Simulation summary

Q: What does LAK ΔSCF on r²SCAN geometries give for a Zn atom (neighbours O at 2.07, 2.08, 2.11, 2.16 and 2.16 Å; nearest metal Zn at 2.71 Å; 3.2 Å from the defect) at interstitial H (charge +1; as a hydroxyl; nearest metals Zn at 2.4 Å, In at 2.7 Å, In at 2.9 Å, Zn at 2.9 Å and In at 2.9 Å) in a-InGaZnO4 (remark: not checked against measurements; a learned potential made the glass; includes a lasting rearrangement of the glass; without the cell's charged background, about 0.2 eV higher per unit of positive charge)?
A: The ΔBE(Zn 2p) relative to the Zn mean in the defect-free film is 0.32 eV.